Simulation summary

DFT (r2SCAN) run on NaSi2BO6 [No. 5] finished: ρ_calc = 2.60 g/cm3, formation energy with respect to competing phases = 23 meV atom⁻¹, cohesive energy = 6.15 eV atom⁻¹